Calculated properties

Compound	Symmetry	Method	Calculated energy band gap [eV]
C14H11NO	P21, No. 4	HSE06	3.64
TlGeVCl6	P312, No. 149	HSE06	1.87
AlPSe4	P-42c, No. 112	HSE06	2.42
Sr4PbCeO8	P2/m	HSE06	3.06
ScPaGe2O8	I-4m2, No. 119	HSE06	5.11
SrCa4Pt2	P21/m, No. 11	r2SCAN	0.00
C4H5BrN2S	Pca21, No. 29	HSE06	3.14
PuF3	P63/mmc	HSE06	3.74
CsFeH3CP2O10	P21/c, No. 14	HSE06	4.18
TiSiTe3	R-3	r2SCAN+rVV10	0.31
In5As3S3	Pmm2, No. 25	HSE06	1.00
Sr4ScV3O12	I4/mmm, No. 139	r2SCAN+U	0.26